DFT results

When the reaction Si(nPr)(OMe)3 → C6H15O3Si* + H* (by C-H scission, with the H going to the surface's N; Si(nPr)(OMe)3 = trimethoxy(propyl)silane) on distorted bare cubic TaN(100) surface (surface cell area 1.54 nm²) is calculated with r2SCAN+rVV10 (remark: a structure isn't fully relaxed; the ideal slab's distortion is peculiar to this cell), the Bader charge of the reacting Ta atom at the transition state is 1.83 e, the Bader charge of the reacting N atom at the transition state is -1.71 e, the Bader charge of the reacting C atom at the transition state is -0.41 e and the Bader charge of the reacting H atom at the transition state is 0.33 e.